Compound & Space group & System & Functional & Average bond length from Nb to its 6 closest atoms [Å] \\
\hline
RuNbO$_4$ & Cmmm & 1 + 1 superlattice & DFT (r2SCAN) & 2.005 \\